DFT results

[r2SCAN] MgP2N4 (space group No. 82): atomic volume = 10.8 Å³/atom